ZnBaOTe (P6₃mc) by PBEsol+U => directional harmonic mean hole mass ⟨1/mh*⟩⁻¹ 0.346 m0
VCu₂LiSe₃S (Cm) by mBJ (remark: doubtful) => directional harmonic mean hole mass ⟨1/mh*⟩⁻¹ 0.896 m0
ThLi₂Rb₂O₄ (C2/m) by AM05 (remark: doubtful) => directional harmonic mean hole mass ⟨1/mh*⟩⁻¹ 3.215 m0
BeCsCl₃ (C2/m) by AM05 (remark: doubtful) => directional harmonic mean hole mass ⟨1/mh*⟩⁻¹ 4.588 m0
Na₃Fr₂I₂Br₃ (C2/m) by HSE06 (remark: doubtful) => directional harmonic mean hole mass ⟨1/mh*⟩⁻¹ 1.656 m0
HgKLiTe (F4̄3m) by r²SCAN => directional harmonic mean hole mass ⟨1/mh*⟩⁻¹ 0.412 m0
OsPSb (Pmn21) by GGA-PBEsol => directional harmonic mean hole mass ⟨1/mh*⟩⁻¹ 0.877 m0, polycrystalline shear modulus in the Voigt-Reuss-Hill approximation 117.2 GPa, VRH Young's modulus 288.3 GPa, Voigt-Reuss-Hill Poisson ratio ν_VRH 0.231, longitudinal wave speed cL in a polycrystal 5.600 km/s
Hf₂SrRa₂O₇ (I4/mmm) by r²SCAN (remark: doubtful: two programs disagree under PBEsol) => directional harmonic mean hole mass ⟨1/mh*⟩⁻¹ 1.710 m0
Ba₃AsCl₃ (Pm3̄m) by r²SCAN => directional harmonic mean hole mass ⟨1/mh*⟩⁻¹ 0.371 m0
CsRbKIrBr6 (F-43m) by rev-vdW-DF2 => directional harmonic mean hole mass ⟨1/mh*⟩⁻¹ 2.465 m0, polycrystalline shear modulus in the Voigt-Reuss-Hill approximation 9.15 GPa, VRH Young's modulus 23.72 GPa, maximum zone-centre vibrational frequency of the computational cell 224.4 1/cm, Voigt-Reuss-Hill Poisson ratio ν_VRH 0.296
LiPbIrH6 (F-43m) by TASK => directional harmonic mean hole mass ⟨1/mh*⟩⁻¹ 1.868 m0
Pb₄CaSe₅ (I4/m) by r²SCAN => directional harmonic mean hole mass ⟨1/mh*⟩⁻¹ 0.296 m0, maximum zone-centre vibrational frequency of the computational cell 175.5 1/cm
ZrHf₂S₂Se₄ (C2/m) by rVV10 => directional harmonic mean hole mass ⟨1/mh*⟩⁻¹ 0.511 m0, polycrystalline shear modulus in the Voigt-Reuss-Hill approximation 23.32 GPa, VRH Young's modulus 57.61 GPa, Voigt-Reuss-Hill Poisson ratio ν_VRH 0.235
KY2FeO6 (R-3) by GGA-PBEsol (remark: doubtful) => directional harmonic mean hole mass ⟨1/mh*⟩⁻¹ 6.200 m0
HfCu₂MgTe₄ (I4̄2m) by HSE06 (remark: doubtful) => directional harmonic mean hole mass ⟨1/mh*⟩⁻¹ 0.892 m0
Pb2ZnSeS2 (C2/c) by AM05 (remark: doubtful) => directional harmonic mean hole mass ⟨1/mh*⟩⁻¹ 0.334 m0